Crystal, Symmetry, Functional, Lattice constant a [Å], Lattice constant c [Å]
hexagonal CoNiCu2, P-6m2, PBEsol, 2.462, 8.264